{"compound": "a-Y2Si2O7", "system": "one triplet O2 molecule, bottleneck of one cell, d(center–nearest atom) = 1.76 Å in the unperturbed host, guest–host d_min = 2.29 Å for O···O", "method": "rev-vdW-DF2 on r2SCAN+rVV10 geometries", "remark": "not checked against measurements; a learned potential made the glass; the search can miss sites where the gas takes an electron or reacts; what the saddle joins is unconfirmed; the top is approximate, as no saddle converged", "Ea for permeation (highest transition state on the easiest route through the glass vs. the free gas) [eV]": 2.14, "activation energy for diffusion, from the most stable site to the top of the easiest path through the glass [eV]": 2.01}
{"compound": "reaction Rh(acac)(cod)* + O* → Rh(CH3C(O)CHC(CH2)O)(cod)* + OH* on Rh(211) precovered with 7.9 O per nm²", "system": "1.78 nm² cell, acac: acetylacetonate, cod: 1,5-cyclooctadiene", "method": "harmonic transition-state theory on rev-vdW-DF2", "remark": "this method missed its lab check on clean surfaces' barriers; the surface itself rearranges; the layer rearranges into a higher form than its reference, and a lower one may exist; the barrier may be too high, as the path starts above the reactants' lowest state; may be too fast, as any rise to the separated fragments isn't counted", "log10(kf/s⁻¹) at 200 °C, per site at unit coverages": -5.3, "log10(kf/s⁻¹) at 300 °C, per site at unit coverages": -2.2, "log10(kf/s⁻¹) at 400 °C, per site at unit coverages": 0.0}
{"compound": "RuCp2 adsorbed on hydroxylated monoclinic ZrO2(001), with 7.5 bridging OH per nm²", "system": "molecularly adsorbed at 0.93 per nm²", "method": "r2SCAN+rVV10", "deformation energy of the substrate [eV]": 0.08, "adsorbate distortion energy [eV]": 0.05, "interaction energy of adsorbate and substrate frozen in their adsorbed geometries [eV]": -0.85, "dispersion component of the adsorption energy from the nonlocal correlation functional [eV]": -0.49}
{"compound": "wurtzite ZnS with Mg on 41.7% of the cation sites", "system": "stress-free, one quasi-random Zn28Mg20S48 cell", "method": "LDA", "remark": "not checked against measurements", "a-axis lattice constant [angstrom]": 3.835, "unit-cell dimension along the c axis [angstrom]": 6.252}
{"compound": "RuCl4* → RuCl3* + Cl* on Ru/Si-terminated CsCl-type RuSi(110) with 6.2 Cl/nm² preadsorbed", "system": "slab cell with a surface area of 0.97 nm²", "method": "harmonic transition-state theory on rev-vdW-DF2", "remark": "this method missed its lab check on clean surfaces' barriers; the surface itself rearranges; the layer rearranges into a higher form than its reference, and a lower one may exist; an adsorbed state may be short-lived; the saddle has no imaginary mode on a rigid slab; the search may have missed a lower arrangement of the layer; may be too fast, as any rise to the separated fragments isn't counted", "log10 of the rate constant of the forward reaction in s⁻¹ at 200 °C": 11.2, "log10 of the rate constant of the forward reaction in s⁻¹ at 300 °C": 11.5, "log10 of the rate constant of the forward reaction in s⁻¹ at 400 °C": 11.7}
{"compound": "low quartz (SiO2)", "system": "Zr–S defect pair (ZrSi–SO), spin state with total moment 0 μB for defect charge 0 and 1 μB for defect charge -1", "method": "r2SCAN", "remark": "from an extrapolated curve; such barriers missed their lab check, and real ones can be far lower", "Marcus activation energy for electron capture by the defect in charge state 0 [eV]": 0.12}
{"compound": "non-crystalline In–Ga–Zn oxide with [In]:[Ga]:[Zn] = 2:3:1", "system": "Zn atom (bonded to 4 O at 1.86 to 2.08 Å), non-defective cell, melt-quench realization 3", "method": "r2SCAN", "remark": "such values missed their lab check; a learned potential made the glass; the sign means little, as η is near 1", "nuclear quadrupole coupling constant C_Q of ⁶⁷Zn [MHz]": -23.4, "EFG tensor asymmetry": 0.91}
{"compound": "4H-SiC", "system": "Mg–Mg defect pair (MgSi–MgSi), 4H polytype, charge +1, spin 5/2, on the hexagonal site of Si and the quasi-cubic site of Si, about Cs symmetry, nucleus: Mg with 4 C at 2.08 to 2.13 Å, part of the defect, 2.08 Å from the atom with the most spin, mean of 2 alike", "method": "HSE06", "remark": "the isotropic part lacks core polarization", "²⁵Mg principal hyperfine coupling constant of smallest magnitude [MHz]": 4.41, "magnesium-25 hyperfine interaction along the principal axis of second-strongest coupling [MHz]": 4.82, "²⁵Mg HFC principal component Aii (largest in magnitude) [MHz]": 5.98}
{"compound": "AuAl2", "space_group": "Fm-3m, no. 225", "system": "S in an interstitial position (S_{i}), most stable site, S replaces Au and kicks it off its lattice site, S bonded to 4 Al, displaced Au off-lattice, S referenced to S2 gas", "method": "RPBE on rescaled r2SCAN geometries", "remark": "not checked against measurements; the lowest interstitial has a host atom off its site, which may take a high barrier to reach; in the undisturbed crystal it would dissolve less, bind to vacancies more strongly and perhaps move faster", "E_sol (no ZPE) [eV]": 1.39, "impurity solution energy after r2SCAN zero-point correction [eV]": 1.40}
{"compound": "m-HfO2", "system": "S–Al defect pair (SO–AlHf), charge 0, spin 1/2, on the O site with 3 Hf at a mean 2.08 Å, about C1 symmetry, nucleus: Al with 4 O at 1.76 to 2.09 Å and 1 S at 2.25 Å, part of the defect, 2.25 Å from the atom with the most spin", "method": "HSE06", "remark": "this charge is never the stable one; the isotropic part lacks core polarization", "principal ²⁷Al hyperfine coupling of smallest magnitude [MHz]": -5.98, "intermediate-magnitude principal value of the ²⁷Al hyperfine tensor [MHz]": -8.20, "²⁷Al principal hyperfine constant Aii (largest in magnitude) [MHz]": -8.99}
{"compound": "a-HfSiO4", "system": "reaction Si-O + HBr → Si-Br + H-O of one molecule with one Si-O bond, attack on Si in one SiO4 unit, breaking a representative 1.63 Å bond to the O that bridges 1 Si and 1 Hf at 137°", "method": "PBE0-D3(BJ) on r2SCAN+rVV10 geometries", "remark": "a learned potential made the glass; the molecule splits at another bond first", "theoretical product-state energy gap of the cell at the Gamma point [eV]": 6.88}
{"compound": "RhSi", "space_group": "Pnma, no. 62", "system": "vacancy-assisted Ir migration, Rh sublattice, paired with V_Rh, lattice parameters b < a < c", "method": "optB86b-vdW on r2SCAN geometries", "remark": "the same calculation in r2SCAN missed its lab check", "extrinsic diffusion activation energy (fixed vacancy concentration) [eV]": 2.71}
{"compound": "gaseous ZnMe(iPr)", "system": "name: isopropyl(methyl)zinc", "method": "binary-encounter-Bethe (BEB) theory on G0W0 levels//ωB97X-D3(BJ)", "remark": "not checked against measurements", "incident electron energy at maximum ionization cross section [eV]": 76}
{"compound": "rutile (TiO2)", "system": "Rh substitutional on Ti (RhTi), spin moment 2 μB at q = +1, 1 μB at q = 0, metastable structure at q = +1 and 0", "method": "DD-r2SCAN", "remark": "depends on the cell's size; such values missed their lab check", "vertical optical emission energy, conduction band to defect, charge +1 before capture [eV]": 1.87, "vertical photoionization energy for electron emission from charge state 0 [eV]": 3.22}
{"compound": "gaseous NiH(dmamp)", "system": "name: (1-dimethylamino-2-methyl-2-propoxo)hydridonickel", "method": "ωB97X-D3(BJ)", "center-to-ligand Ni-H separation [angstrom]": 1.563, "Ni–O interatomic distance [angstrom]": 1.808, "Ni–N interatomic distance [angstrom]": 2.080, "∠H–Ni–N [°]": 107, "∠H–Ni–O [°]": 152, "∠N–Ni–O [°]": 88}
{"compound": "hydrogen interstitial (H_i) in a-In-Ga-Zn-O with In:Ga:Zn = 2:2:1", "method": "DD-PBE0 + transition-state theory with r2SCAN prefactors", "remark": "a learned potential made the glass; the activation energy is too high, to judge by measurements", "standard deviation over samples of the activation energy of the defect's diffusivity at charge +1, 100 to 400 °C [eV]": 0.15}
{"compound": "one Pb atom on free-standing pristine monolayer 1H-MoSe2", "method": "RPBE on r2SCAN+rVV10 geometries", "remark": "not checked against measurements; assumes that the spin changes freely", "out-of-plane migration barrier through the layer from the landing site [eV]": 5.87}
{"compound": "non-crystalline In–Ga–Zn oxide with [In]:[Ga]:[Zn] = 4:1:1", "system": "In atom (with a share of the trapped electrons; neighbours O at 2.10, 2.18, 2.21 and 2.39 Å; nearest metal In at 2.92 Å; 1.88 Å from the defect) at an O vacancy (charge 0; the missing O was bonded to 4 In; nearest metals In at 1.9 Å, In at 2.2 Å, In at 2.3 Å, In at 2.7 Å and In at 3.9 Å)", "method": "HSE06 ΔSCF on r2SCAN geometries", "remark": "not checked against measurements; a learned potential made the glass", "In 3d binding energy relative to the average for indium in the defect-free film [eV]": -0.30}
{"compound": "m-HfO2(010) with TiN(001) top and bottom electrodes", "system": "O atom (bonded to 3 Hf at 1.97 to 2.78 Å; 3.0 Å from the defect's centre; 4.5 Å into the monoclinic HfO2(010) from the electrode's outer plane) at interstitial O (4.1 Å into the monoclinic HfO2(010) from the electrode's outer plane) in a stack", "method": "r2SCAN ΔSCF", "remark": "atoms' shifts narrowly missed their lab check; one small model of the interface; the stack has a lower, rebuilt form; includes a wider rearrangement of the stack; atoms move off their sites", "O 1s core-level shift relative to the same atom in the defect-free structure [eV]": -0.79}
{"compound": "reaction Ru(EtCp)(dmpd)* → Ru(CH3C(CH2)CHC(CH2)CH2)(EtCp)* + H* on Ru(10-15) precovered with 11.8 H per nm²", "system": "1.69 nm² cell, dmpd: 2,4-dimethylpentadienyl", "method": "harmonic transition-state theory on optB88-vdW//rev-vdW-DF2", "remark": "the same calculation in rev-vdW-DF2 missed its lab check on clean surfaces' barriers; may be too fast, as any rise to the separated fragments isn't counted", "log10 of the rate constant of the forward reaction in s⁻¹ at 200 °C": 4.9, "log10 of the rate constant of the forward reaction in s⁻¹ at 300 °C": 6.3, "log10 of the rate constant of the forward reaction in s⁻¹ at 400 °C": 7.3, "common logarithm of the reaction probability per surface collision from the gas phase at 300 °C, layer blocking not included": 0.0}
{"compound": "α-Al2O3", "space_group": "R-3c, no. 167", "system": "Mo substitutional on Al (MoAl), total spin moment of 0 μB in the -3 charge state and 1 μB in the -4 charge state, with a metastable structure in the -3 charge state", "method": "HSE06", "remark": "a lower electronic state was found; an unsure charge correction; such barriers missed their lab check, and real ones can be far lower", "classical electron capture barrier at charge -3 from the configuration coordinate diagram [eV]": 0.09, "Marcus activation energy for electron capture by the defect in charge state -3 [eV]": 0.09}
{"compound": "gaseous HfCl(OH)", "system": "name: chloro(hydroxo)hafnium", "method": "G0W0@ωB97X-D3(BJ)//ωB97X-D3(BJ)", "remark": "not checked against measurements; the spin-orbit correction may lower a closed shell slightly too much", "ionization energy of occupied level 1, counted from the highest, degenerate levels grouped [eV]": 7.3, "ionization energy of occupied level 2, counted from the highest, degenerate levels grouped [eV]": 11.8, "ionization energy of occupied level 3, counted from the highest, degenerate levels grouped [eV]": 12.6, "ionization energy of occupied level 4, counted from the highest, degenerate levels grouped [eV]": 12.9, "ionization energy of occupied level 5, counted from the highest, degenerate levels grouped [eV]": 17.7, "ionization energy of occupied level 6, counted from the highest, degenerate levels grouped [eV]": 24.2}
{"compound": "indium zinc oxide (amorphous, 1 In per 2 Zn)", "system": "O atom (bonded to 2 In and 2 Zn at 1.96 to 2.23 Å), non-defective cell, melt-quench realization 4", "method": "r2SCAN", "remark": "such values missed their lab check; a learned potential made the glass", "¹⁷O NMR quadrupolar coupling parameter C_Q [MHz]": -2.38, "EFG tensor asymmetry": 0.81}
{"compound": "Al3Sc", "space_group": "Pm-3m", "system": "randomly placed Sb atoms on Al sites, 12.0 per 100 lattice sites, or 16% of the Al sites, atoms at rest, averaged over directions", "method": "PBEsol + Kubo-Greenwood", "ρ_res [micro-ohm cm]": 36.5, "residual resistivity per unit defect concentration [μΩ cm per % of sites]": 3.0}